Within r2SCAN+rVV10, Fm-3m Pt(110) on I4mm Pb2ZrTiO6(110) [perovskite (100)] is found to have a shortest nearest-neighbor distance across the interface of 2.12 angstrom and an interface dipole potential of 1.15 eV.